Within r2SCAN meta-GGA, Ru2RhP2 (P-3m1, trigonal) is found to have a magnetic moment of 0.00 μB/atom. Li3TcO5 (P21/m) was studied in r²SCAN+rVV10, where its magnetic moment equals 0.00 μB/atom. Within r2SCAN meta-GGA, ordered W0.8Mo0.2C (R-3m, rhombohedral) is found to have a magnetic moment of 0.00 μB/atom. Within r²SCAN+rVV10, RhSbO4 (I4_1md, tetragonal) is found to have a magnetic moment of 0.00 μB/atom. Within r2SCAN meta-GGA, wulfenite (PbMoO4) (I4_1/a, tetragonal) is found to have a magnetic moment of 0.00 μB/atom. LaZr3N5 (Cm) was studied in r2SCAN meta-GGA, where its magnetic moment equals 0.00 μB/atom. Within r2SCAN meta-GGA, Co2NiGa3 (Cmmm, orthorhombic) is found to have a magnetic moment of 0.27 μB/atom. Within DFT (PBEsol), PbPtS2 (P4bm, tetragonal) is found to have a magnetic moment of 0.00 μB/atom. Within r²SCAN+rVV10, Ca11Te9Cl4 (R-3m, rhombohedral) is found to have a magnetic moment of 0.00 μB/atom. LaZrAs (I4/mmm) was studied in r²SCAN+rVV10 (remark: the magnetic order is undecided), where its magnetic moment equals 0.00 μB/atom. AcRu4B4 (P4_2/n, tetragonal) was studied in r2SCAN meta-GGA, where its magnetic moment equals 0.00 μB/atom. Within r2SCAN meta-GGA, Sc2Ti8As11 (P-6m2, hexagonal) is found to have a magnetic moment of 0.00 μB/atom. Cs2Sn2O3 (I2_13, cubic) was studied in r2SCAN meta-GGA, where its magnetic moment equals 0.00 μB/atom. CaZn26S27 (F-43m, cubic) was studied in r2SCAN meta-GGA, where its magnetic moment equals 0.00 μB/atom. MoAlGe (Fdd2, orthorhombic) was studied in r2SCAN meta-GGA, where its magnetic moment equals 0.00 μB/atom. Within r²SCAN+rVV10, Cu2B3N3I2 (P321, trigonal) is found to have a magnetic moment of 0.00 μB/atom. Within r2SCAN meta-GGA, TiBe (Pm-3m, cubic) is found to have a magnetic moment of 0.00 μB/atom. CdO (Fm-3m) was studied in DFT (PBE), where its magnetic moment equals 0.00 μB/atom. Within r²SCAN+rVV10, AgAlSe2 (P3m1, trigonal) is found to have a magnetic moment of 0.00 μB/atom. ReSiB2P3 (P6_3mc, hexagonal) was studied in r2SCAN meta-GGA, where its magnetic moment equals 0.00 μB/atom. Within r2SCAN meta-GGA, NdAg2Si2 (I4/mmm, tetragonal) (remark: 4f moments left out) is found to have a magnetic moment of 0.00 μB/atom. Gd5Pt3 (P63/mcm) was studied in r2SCAN meta-GGA, where its magnetic moment equals 4.75 μB/atom. Na3PO4 (P-43n, cubic) was studied in r2SCAN meta-GGA, where its magnetic moment equals 0.00 μB/atom. Within r²SCAN+rVV10, BaSnOI2 (C2/m, monoclinic) is found to have a magnetic moment of 0.00 μB/atom.